Computed values

Rh₂PtB₂ (space group Cc, no. 9) was studied in DFT (r2SCAN), where its formation energy per atom equals -0.31 eV per atom.
NH₄Li₂Be₂F₇ (space group Pnma, no. 62) was studied in DFT (r2SCAN), where its formation energy per atom equals -2.48 eV per atom.
Cs₂Ce(PO₄)₂ (space group P3̄m1, no. 164) was studied in DFT (r2SCAN), where its formation energy per atom equals -2.78 eV per atom.
Within r²SCAN+rVV10, PbSe₆Br₂ (space group C2/m, no. 12) is found to have a formation energy per atom of -0.29 eV per atom.
Within DFT (r2SCAN), Ba2PdIn3 (space group Cm) is found to have a formation energy per atom of -0.63 eV per atom.
V₉Mo₂ (space group C2/m, no. 12) was studied in DFT (r2SCAN), where its formation energy per atom equals -0.06 eV per atom.
Within DFT (r2SCAN), TiFe₄Si₂ (space group P4₂/mnm, no. 136) is found to have a formation energy per atom of -0.28 eV per atom.
Y₄GaSeS₂ (space group P2/m, no. 10) was studied in DFT (r2SCAN), where its formation energy per atom equals -1.84 eV per atom.
ScFe5Al7 (space group Imm2) was studied in DFT (r2SCAN), where its formation energy per atom equals -0.35 eV per atom.
LiMn(AsO4)(CO3) (space group P21) was studied in r²SCAN+U, where its formation energy per atom equals -1.67 eV per atom.
Within DFT (r2SCAN), HfZrSn (space group P4/nmm, no. 129) is found to have a formation energy per atom of -0.45 eV per atom.
Within DFT (r2SCAN), Ce6CO5 (space group C2/m) is found to have a formation energy per atom of -2.68 eV per atom.